First-principles data

When MoN [#186] (P = 10 GPa, initial structure: wurtzite) is calculated with PET-MAD-S 1.6 (machine-learned potential), the ΔH relative to the NiAs structure type is 363.5 meV per atom.